First-principles data

Measurements on ZnS (cubic, F-43m) find an electron affinity of 3.9 eV (298 K). Within GGA-PBEsol, the (10-10) surface of 6H-ZnS (space group P63mc) (4.4 Å film) is found to have an electron affinity of 4.18 eV.

The (100) surface of KLaC2O6 (space group Pmn21) (5.1 Å film) was studied in PBE+D3(BJ), where its electron affinity equals 2.38 eV.

Within LDA, a two-dimensional structure of MoSeTe (space group P-3m1, #164) (4L) is found to have an electron affinity of 4.75 eV.

the lanthanum orthoantimonate(100) surface (space group Pbcn, #60) (film 8.1 angstroms in thickness) was studied in PBE+D3, where its electron affinity equals 4.31 eV.

Within PBE+D3, the zinc-blende aluminium phosphide(110) surface (film 3.8 angstroms in thickness) is found to have an electron affinity of 3.55 eV.

The (101) surface of BaSrCl4 (space group P4/mmm) (12.3 Å film) was studied in GGA-PBEsol, where its electron affinity equals 1.97 eV.

the SiGe(11-20) surface (space group P-6m2, #187) (11.7 Å thick hydrogen-passivated film) was studied in PBEsol0, where its electron affinity equals 2.89 eV.

Within LDA, a sheet of Sb2Se2Te (space group R-3m) (1 layer) is found to have an electron affinity of 4.93 eV.

Within r²SCAN, the InGa2P3(110) surface (space group Cmc21, #36) (film 3.9 angstroms in thickness) is found to have an electron affinity of 3.43 eV.

In experiments on CdSe (P63mc), the electron affinity is 4.95 eV (approximate value). Within PBE+D3(BJ), the zinc-blende cadmium selenide(110) surface (film 10.7 angstroms in thickness) is found to have an electron affinity of 4.35 eV.

The (11-20) surface of ScAlAs2 (space group R-3m) (7.6 Å film) was studied in optB86b-vdW, where its electron affinity equals 4.30 eV.

Within GGA-PBE, the Cd3Hg2S4Se(11-20) surface (space group R3m, #160) (film 4.2 angstroms in thickness) is found to have an electron affinity of 4.13 eV.

the CaFCl(11-20) surface (space group P63/mmc, #194) (film 7.9 angstroms in thickness) was studied in r2SCAN+rVV10, where its electron affinity equals 1.23 eV.

A two-dimensional structure of PtPBr (space group P3m1, #156) (layer count 1) was studied in PBE+D3(BJ) (remark: doubtful), where its electron affinity equals 4.45 eV.

Within LDA, the LiNbO3-type magnesium metasilicate(11-20) surface (film 9.8 angstroms in thickness) is found to have an electron affinity of 3.58 eV.

When TiO2 (rutile, P42/mnm) is measured, the electron affinity is 4 eV (single crystal, vacuum-reduced n-type, derived using Au work function 4.9 eV, Au Schottky barrier height). Within LDA, the (001) face of rutile (titania) (film 8.8 angstroms in thickness) is found to have an electron affinity of 4.15 eV.

Within GGA-PBE, the LaSi2NbO8(100) surface (space group I-4m2, #119) (film 10.4 angstroms in thickness) is found to have an electron affinity of 4.52 eV.

A two-dimensional structure of BiSbTe3 (space group C2/m, #12) (2L) was studied in PBE+D3(BJ), where its electron affinity equals 4.35 eV.

A two-dimensional structure of ScSbSeTe2 was studied in HSEsol (remark: doubtful), where its electron affinity equals 4.21 eV.

Within GGA-PBE, the Al3PAs2(010) surface (space group Imm2, #44) (film 18.0 angstroms in thickness) is found to have an electron affinity of 4.40 eV.

Within HSE06@PBE, a sheet of Sn2SSe is found to have an electron affinity of 3.03 eV.

Within GGA-PBE, the Li2HOI(001) surface (space group Pnma, #62) (film 13.2 angstroms in thickness) is found to have an electron affinity of 2.02 eV.

Within GGA-PBEsol, the CsScF4(100) surface (space group I-4m2, #119) (film 12.2 angstroms in thickness) is found to have an electron affinity of 2.32 eV.

the In4GaAlN6(010) surface (space group Cm, #8) (film 5.1 angstroms in thickness) was studied in PBE0@PBE, where its electron affinity equals 4.03 eV.